DFT results

RPA@r2SCAN run on LiC2N2Br (space group No. 12) (remark: doubtful: it includes the strain energy of another functional's geometry) finished: heat of formation = 0.10 eV atom⁻¹
DFT-HSE06 run on CuSn intermetallic (space group No. 191) finished: heat of formation = 0.06 eV atom⁻¹
DFT-HSE06 run on scandium gallium silicide (Sc4Ga5Si3) (space group No. 8) finished: heat of formation = -0.45 eV atom⁻¹
DFT-r2SCAN run on MnRuPtAl intermetallic (space group No. 216) finished: heat of formation = -0.72 eV atom⁻¹